Simulation summary

[PBEsol+DMFT] tetragonal BaWO₄, Cu_W center, x_Cu = 25%: largest paramagnetic-state d-shell local moment at long times = 0.162 μ_B, maximum instantaneous local moment of a d shell = 0.854 μ_B
[PBEsol+DMFT] monoclinic FePd₄Co₂Pt₂ (space group C2/m): largest paramagnetic-state d-shell local moment at long times = 2.926 μ_B, maximum instantaneous local moment of a d shell = 3.043 μ_B